Computed values

YSc2AlN4 (space group C2/m) (-1% biaxial strain in the (100) plane) was studied in PET-OMat-S (machine-learned potential), where its strain energy Es equals 3.058 meV/atom and its mean in-plane normal stress in the tension-positive convention equals -4.241 GPa.
NbWO4 (space group Cmmm, #65) (+0.8% biaxial strain in the (001) plane) was studied in DFT (PBE), where its average volume per atom equals 11.8 Å³/atom.